Computed values

1. the reactant complex of the gas-phase protolysis Ga(C2H5)3 + CH3SH → Ga(C2H5)2(CH3S) + C2H6, singlet: ωB97X-D3(BJ) Ga-C bond length (bond that breaks during the reaction) 2.00 Å, Ga-C MBO (bond broken on reaction) 0.99, H-S bond length (bond that breaks during the reaction) 1.34 Å, H-S MBO (bond broken on reaction) 0.95, r_Ga–S (bond formed during the reaction) 2.58 Å, Mayer bond order of the new Ga–S bond made by the reaction 0.36